DFT results

1. H* on Rh(211) in the presence of 2.2 adsorbed MeCp per nm², periodic surface cell of 1.78 square nanometres: rev-vdW-DF2 net Bader charge of the adsorbate -0.16 e, change in surface work function after adsorption 0.01 eV, upper end of the adsorbate's harmonic vibrational spectrum 1313 1/cm
2. atomic O adsorbed on Ru/Si-terminated CsCl-type RuSi(110) precovered with 14.4 Si per nm², 0.97 nm² cell: rev-vdW-DF2 net Bader charge of the adsorbate -1.63 e, change in surface work function after adsorption 0.10 eV, upper end of the adsorbate's harmonic vibrational spectrum 670 1/cm
3. Ru(tmm)(CO)2 adsorbed on Al/Ru-terminated RuAl(110), tmm: trimethylenemethane: rev-vdW-DF2 net Bader charge of the adsorbate -2.46 e, ΔΦ (after minus before adsorption) at one adsorbate per 1.01 nm² -0.31 eV, upper end of the adsorbate's harmonic vibrational spectrum 3031 1/cm
4. adsorbed CH₃CH(CH₃)OH on Ru(0001) bearing 1.3 preadsorbed 2,3-dimethylbutadiene (dmbd) molecules per nm², 1.59 nm² cell, dmbd: 2,3-dimethylbutadiene: rev-vdW-DF2 net Bader charge of the adsorbate -0.01 e, change in surface work function after adsorption -0.32 eV, upper end of the adsorbate's harmonic vibrational spectrum 3505 1/cm
5. CoCl adsorbed on Al/Co-terminated CoAl(110) precovered with 5.5 C2H5 per nm², 0.91 nm² cell: rev-vdW-DF2 (remark: the program warned about an electronic state; the search may have missed a lower arrangement of the layer) net Bader charge of the adsorbate -0.93 e, change in surface work function after adsorption -0.15 eV, upper end of the adsorbate's harmonic vibrational spectrum 351 1/cm
6. atomic I adsorbed on Al-terminated Al₃Ta(110) precovered with 6.5 I per nm², periodic surface cell of 1.4 square nanometres: rev-vdW-DF2 (remark: the layer rearranges into a higher form than its reference, and a lower one may exist; an adsorbed state may be short-lived; the layer has a lower arrangement that the search missed) net Bader charge of the adsorbate -0.57 e, change in surface work function after adsorption -0.09 eV, upper end of the adsorbate's harmonic vibrational spectrum 107 1/cm
7. CH4 adsorbed on Si(100)-(2×1), with one Br on each dimer atom, coverage 0.85 per nm², intact: r2SCAN+rVV10 net Bader charge of the adsorbate 0.00 e, ΔE_vac on adsorption -0.02 eV
8. adsorbed TaF on the silicon-terminated (101̄2) surface of TaSi₂ already bearing 2.6 SiCl per square nanometer, periodic surface cell of 1.53 square nanometres: rev-vdW-DF2 net Bader charge of the adsorbate 0.66 e, change in surface work function after adsorption 0.18 eV, upper end of the adsorbate's harmonic vibrational spectrum 632 1/cm
9. cyclo-C(O)CH₂CH₂CCHCH₂CH₂CH adsorbed on Pt(111): rev-vdW-DF2 net Bader charge of the adsorbate -0.08 e, ΔΦ (after minus before adsorption) at one adsorbate per 1.29 nm² -1.27 eV, upper end of the adsorbate's harmonic vibrational spectrum 3019 1/cm
10. WCl5 adsorbed on aminated monoclinic HfO2(001), with 3.8 bridging NH2 and 3.8 bridging OH per nm², coverage 0.95 per nm², intact: r2SCAN+rVV10 (remark: partly dissociated, with a bond stretched by over 18%; the surface is metastable, as it has a lower form) net Bader charge of the adsorbate -0.34 e, ΔE_vac on adsorption 1.54 eV, adsorbate magnetic moment, Hirshfeld spin analysis, magnitude 0.92 μB
11. IrF₆ adsorbed on Si-terminated IrSi(011) (axes b < a < c) with 10.2 H per nm² adsorbed beforehand, periodic surface cell of 1.57 square nanometres: rev-vdW-DF2 net Bader charge of the adsorbate -1.86 e, change in surface work function after adsorption 1.29 eV, upper end of the adsorbate's harmonic vibrational spectrum 633 1/cm
12. CH4 adsorbed on bare Cu(110), coverage 0.93 per nm², intact: r2SCAN+rVV10 net Bader charge of the adsorbate -0.01 e, Φ(with adsorbate) − Φ(without adsorbate) -0.26 eV